| compound | case | functional | remark | zero-point energy change on sublimation [kJ mol⁻¹] |
|---|---|---|---|---|
| solid B3N9Cl6 (SMILES N#[N+]N1[B-](Cl)(Cl)N([N+]#N)[B-](Cl)(Cl)N([N+]#N)[B-]1(Cl)Cl) | molecular solid crystallizing in P21/c, primitive cell containing 4 formula units | rev-vdW-DF2 | this method missed its lab check on differences between like compounds | -3.1 |
| solid Ni(C9H21Si2)2 (C9H21Si2 has SMILES C[Si](C)(C)C=C[CH-][Si](C)(C)C) | molecular crystal, space group P-1 | rev-vdW-DF2 | this method missed its lab check on differences between like compounds | -2.1 |